DFT results

crystal, space group, case, functional, Zn-O bond length (most elongated bond of this type) under a shear strain of 0% [Å], Zn-O bond length (most elongated bond of this type) under a shear strain of 1.4% [Å], Zn-O bond length (most elongated bond of this type) under a shear strain of 3.5% [Å], Zn-O bond length (most elongated bond of this type) under a shear strain of 7% [Å], Zn-O bond length (most elongated bond of this type) under a shear strain of 10.5% [Å], Zn-O bond length (most elongated bond of this type) under a shear strain of 14% [Å]
zinc(II) oxide (ZnO), P63mc, "wurtzite structure, in shear on (0001) along [1-100], other stresses relaxed", DFT-r2SCAN, 1.982, 1.982, 1.982, 1.983, 1.984, 1.987